DFT results

Compound & Case & Functional & Remark & Result \\
\hline
H at an interstitial site in amorphous In-Sn-Zn oxide (In:Sn:Zn = 1:1:1 at. ratio) & mean of the samples & DD-PBE0 + transition-state theory with r2SCAN prefactors & a learned potential made the glass; the activation energy is too high, to judge by measurements on In-Ga-Zn oxides & log10 D (cm²/s) at 100 °C, E_F at the CBM, with trapping in charge state -1 -19.5; log10 D (cm²/s) at 200 °C, E_F at the CBM, with trapping in charge state -1 -15.7; log10 D (cm²/s) at 300 °C, E_F at the CBM, with trapping in charge state -1 -13.3; log10 D (cm²/s) at 400 °C, E_F at the CBM, with trapping in charge state -1 -11.5 \\
oxygen vacancy (V_O) in amorphous indium gallium zinc oxide with In:Ga:Zn = 5:1:6 & independent structural model 3 with 162 atoms & HISS + transition-state theory with r2SCAN prefactors & a learned potential made the glass; not checked against measurements; corrected for the glass's own relaxation & common logarithm of the defect's diffusion coefficient in cm² s⁻¹, charge state +2, 100 °C -22.7 \\
hydrogen interstitial defect in a-In-Si-O, In/Si = 14/1 & independent structural model 4 with 152 atoms & HISS + transition-state theory with r2SCAN prefactors & a learned potential made the glass; the activation energy is too high, to judge by measurements on In-Ga-Zn oxides & common logarithm of the defect's diffusion coefficient in cm² s⁻¹, charge state +1, 100 °C -16.2; common logarithm of the defect's diffusion coefficient in cm² s⁻¹, charge state +1, 200 °C -13.1; common logarithm of the defect's diffusion coefficient in cm² s⁻¹, charge state +1, 300 °C -11.0; common logarithm of the defect's diffusion coefficient in cm² s⁻¹, charge state +1, 400 °C -9.5 \\
interstitial H in loosely packed, low-density amorphous InGaZnO₄ (4.75 g/cm³) & independent structural model 3 with 168 atoms & r2SCAN + transition-state theory & a learned potential made the glass; the activation energy is too high, to judge by measurements & common logarithm of the defect's diffusion coefficient in cm² s⁻¹, charge state +1, 100 °C -21.3; common logarithm of the defect's diffusion coefficient in cm² s⁻¹, charge state +1, 200 °C -17.1; common logarithm of the defect's diffusion coefficient in cm² s⁻¹, charge state +1, 300 °C -14.4 \\
hydrogen interstitial defect in a-In-Si-O, In/Si = 5/1 & independent structural model 5 with 155 atoms & DD-PBE0 + transition-state theory with r2SCAN prefactors & a learned potential made the glass; the activation energy is too high, to judge by measurements on In-Ga-Zn oxides & common logarithm of the defect's diffusion coefficient in cm² s⁻¹, charge state +1, 100 °C -17.1; common logarithm of the defect's diffusion coefficient in cm² s⁻¹, charge state +1, 200 °C -13.8; common logarithm of the defect's diffusion coefficient in cm² s⁻¹, charge state +1, 300 °C -11.6; common logarithm of the defect's diffusion coefficient in cm² s⁻¹, charge state +1, 400 °C -10.1 \\
oxygen vacancy (V_O) in amorphous indium gallium zinc oxide with In:Ga:Zn = 3:2:1 & mean of the samples & HSE06 (relaxed in HSE06) + transition-state theory with r2SCAN prefactors & a learned potential made the glass; not checked against measurements & log10 D (cm²/s) at 100 °C, E_F at the CBM, with trapping in charge state 0 -20.2 \\
H at an interstitial site in amorphous In-Ga-Sn oxide (In:Ga:Sn = 4:1:1 at. ratio) & independent structural model 6 with 155 atoms & DD-PBE0 + transition-state theory with r2SCAN prefactors & a learned potential made the glass; the activation energy is too high, to judge by measurements on In-Ga-Zn oxides & common logarithm of the defect's diffusion coefficient in cm² s⁻¹, charge state +1, 100 °C -21.6; common logarithm of the defect's diffusion coefficient in cm² s⁻¹, charge state +1, 200 °C -17.2; common logarithm of the defect's diffusion coefficient in cm² s⁻¹, charge state +1, 300 °C -14.3; common logarithm of the defect's diffusion coefficient in cm² s⁻¹, charge state +1, 400 °C -12.3 \\
hydrogen interstitial defect in a-In-Ga-O, In/Ga = 3/1 & independent structural model 8 with 180 atoms & DD-PBE0 + transition-state theory with r2SCAN prefactors & a learned potential made the glass; the activation energy is too high, to judge by measurements & common logarithm of the defect's diffusion coefficient in cm² s⁻¹, charge state +1, 100 °C -20.7; common logarithm of the defect's diffusion coefficient in cm² s⁻¹, charge state +1, 200 °C -16.7; common logarithm of the defect's diffusion coefficient in cm² s⁻¹, charge state +1, 300 °C -14.0; common logarithm of the defect's diffusion coefficient in cm² s⁻¹, charge state +1, 400 °C -12.2 \\
oxygen vacancy (V_O) in amorphous indium gallium zinc oxide with In:Ga:Zn = 10:1:1 & independent structural model 1 with 177 atoms & r2SCAN + transition-state theory & a learned potential made the glass; not checked against measurements; a lower path may be missing & common logarithm of the defect's diffusion coefficient in cm² s⁻¹, charge state +2, 100 °C -21.8; common logarithm of the defect's diffusion coefficient in cm² s⁻¹, charge state +2, 200 °C -17.4; common logarithm of the defect's diffusion coefficient in cm² s⁻¹, charge state +2, 300 °C -14.5; common logarithm of the defect's diffusion coefficient in cm² s⁻¹, charge state +2, 400 °C -12.4 \\
H at an interstitial site in amorphous In-Hf-Zn oxide (In:Hf:Zn = 3:1:2 at. ratio) & mean of the samples & HISS + transition-state theory with r2SCAN prefactors & a learned potential made the glass; the activation energy is too high, to judge by measurements on In-Ga-Zn oxides & log10 D (cm²/s) at 100 °C, E_F at the CBM, with trapping in charge state -1 -21.5; log10 D (cm²/s) at 200 °C, E_F at the CBM, with trapping in charge state -1 -17.2; log10 D (cm²/s) at 300 °C, E_F at the CBM, with trapping in charge state -1 -14.4; log10 D (cm²/s) at 400 °C, E_F at the CBM, with trapping in charge state -1 -12.4 \\
H at an interstitial site in amorphous In-Ga-Zn oxide (In:Ga:Zn = 2:1:1 at. ratio) & independent structural model 7 with 171 atoms & DD-PBE0 + transition-state theory with r2SCAN prefactors & a learned potential made the glass; the activation energy is too high, to judge by measurements & common logarithm of the defect's diffusion coefficient in cm² s⁻¹, charge state +1, 100 °C -16.3; common logarithm of the defect's diffusion coefficient in cm² s⁻¹, charge state +1, 200 °C -13.0 \\
hydrogen interstitial defect in a-In-W-O, In/W = 5/1 & independent structural model 1 with 165 atoms & HISS + transition-state theory with r2SCAN prefactors & a learned potential made the glass; the activation energy is too high, to judge by measurements on In-Ga-Zn oxides & log10 D (cm²/s) at 100 °C, E_F at the CBM, with trapping in charge state -1 -20.1; log10 D (cm²/s) at 200 °C, E_F at the CBM, with trapping in charge state -1 -16.3; log10 D (cm²/s) at 300 °C, E_F at the CBM, with trapping in charge state -1 -13.8; log10 D (cm²/s) at 400 °C, E_F at the CBM, with trapping in charge state -1 -12.0 \\